Computed values

Within r2SCAN+rVV10, the band of the Ge-C stretch of CH3 bonded to Ge (one mode per cell) at the reacting site after the step SiH3CH3(g) → SiH3* + CH3* (at neighbouring atoms of two dimers in one row (bare Ge and bare Ge)) on Si(001)-(2×1) surface terminated with hydrogen except at the reaction site (2.4 nm² per periodic cell) (remark: the product may have lower forms) is found to have a harmonic frequency of 566 cm-1 and a harmonic frequency with H replaced by D of 521 cm-1.
The band of the umbrella of CH3 bonded to Si (one mode per cell) at the reacting site after the step O-H* + SiMe2(NMe2)2 → O-SiMe(NMe2)2* + CH4 on α-cristobalite SiO2(101) with 4.9 single silanols per nm² (1.6 nm² cell) was studied in r2SCAN+rVV10 (remark: such values missed their lab check in r2SCAN+rVV10; the product may have lower forms), where its harmonic frequency equals 1279 cm-1 and its harmonic frequency with H replaced by D equals 1016 cm-1.